Calculated properties

Calculations on free-standing h-BN monolayer with one six-membered ring removed, plus one Cr adatom (as adsorbed, periodic sheet model with 66 atoms) with HSE06+rVV10 on r²SCAN+rVV10 geometries yield an E_HOMO − E_vac (atom side) of -5.81 eV and an absolute LUMO level on the vacuum scale, atom side of -3.39 eV.

Calculations on single Rh atom on free-standing monolayer 1H-MoS2 with a V_MoS6 vacancy complex (one Mo and its six S neighbours missing) (as adsorbed, periodic sheet model with 74 atoms) with r²SCAN+rVV10 yield an E_HOMO − E_vac (atom side) of -5.75 eV and an absolute LUMO level on the vacuum scale, atom side of -5.57 eV.

With HSE06+rVV10 on r²SCAN+rVV10 geometries, we obtain for one Zr atom on a free-standing pristine WS2 monolayer with the trigonal prismatic 1H structure (as adsorbed, periodic sheet model with 81 atoms) an E_HOMO − E_vac (atom side) of -3.97 eV and an absolute LUMO level on the vacuum scale, atom side of -3.40 eV.

Calculations on one Pb atom on free-standing pristine monolayer 1H-MoTe2 (where it lands, in a periodic sheet of 63 atoms) with HSE06+rVV10 on r²SCAN+rVV10 geometries yield an E_HOMO − E_vac (atom side) of -4.55 eV and an absolute LUMO level on the vacuum scale, atom side of -3.67 eV.

Calculations on Fe single atom + V_S(top) in free-standing 1T-SnS2 monolayer (landing site when arriving from above, periodic 47-atom sheet) with r²SCAN+rVV10 yield an E_HOMO − E_vac (atom side) of -5.81 eV and an absolute LUMO level on the vacuum scale, atom side of -5.32 eV.

Calculations on single Mo atom on free-standing monolayer 1H-WSe2 with a V_WSe6 vacancy complex (one W and its six Se neighbours missing) (as adsorbed, periodic sheet model with 74 atoms) with HSE06+rVV10 on r²SCAN+rVV10 geometries yield an E_HOMO − E_vac (atom side) of -5.45 eV and an absolute LUMO level on the vacuum scale, atom side of -4.77 eV.

With HSE06+rVV10 on r²SCAN+rVV10 geometries, we obtain for single Li atom on S-deficient freestanding monolayer 1T-PtS2, with a closest pair of S atoms removed from the top and bottom surfaces (as adsorbed, periodic sheet model with 46 atoms) an E_HOMO − E_vac (atom side) of -5.66 eV and an absolute LUMO level on the vacuum scale, atom side of -4.47 eV.

With r²SCAN+rVV10, we obtain for one Cs atom on free-standing pristine monolayer h-BN (where it lands, in a periodic sheet of 72 atoms) an E_HOMO − E_vac (atom side) of -2.33 eV and an absolute LUMO level on the vacuum scale, atom side of -1.59 eV.